the RPA on formation and cohesion (on PBEsol's orbitals) predicts that orthorhombic AlPt4Y (space group No. 65) has a compound formation energy from RPA total energies of -1.01 eV/atom.